Compound & Space group & Theory & Result \\
\hline
LiAgGa$_2$S$_4$ & I$\bar{4}$2m & r2SCAN & CBM effective mass 0.25 m_0 \\
AlGaSi2O6 & P31m & PBEsol & formation energy per atom -2.55 eV per atom \\